Computed values

At the rev-vdW-DF2//r²SCAN+rVV10 level, the etch step (*O)SiF3 + Cl(g) → *O• + SiClF3(g) (Cl• breaking the last Si-O back bond, from the Si side; once the site has reacted with 2 HF) on amorphous SiO2 with 4.1×10¹⁴ F atoms/cm² (site with one Si atom initially bonded to three F (1.56, 1.57, 1.57 Å) and one O (1.60 Å), 1.45 nm² surface cell) (remark: not checked against measurements; one patch of a glass that a learned potential made; one site of one small amorphous model; the surface is metastable, as it has a lower form; without the halogen atom's spin-orbit coupling) shows a pre-reaction adsorption energy, negative for a bound state of -0.28 eV, an energy change of reaction, separated reactants to products after desorption of 1.36 eV and an energy of reaction from the isolated reactants to the adsorbed products, without desorption of 0.93 eV.
According to r²SCAN+rVV10, the reaction N-H* + Ti(NMe2)4 → N-Ti(NMe2)3* + HNMe2 (first ligand exchange) on Si(100)-(2×1), with one NH2 and one H on each dimer, and every NH2 on the same side of the row (1.18 nm² cell) (remark: not checked against measurements) has an adsorption energy prior to reaction (negative values indicate binding) of -0.73 eV, a final-state energy with the by-product desorbed, referenced to the isolated reactants of -0.55 eV, an E(adsorbed products before desorption) − E(separated reactants) of -0.67 eV and a ΔE for desorption of the volatile product of 0.12 eV.